Calculated properties

Q: What does PET-OMAD-S (machine-learned potential) give for Be2Hg8Se6TeS3 (space group C2)?
A: The atomic volume is 26 Å³ per atom.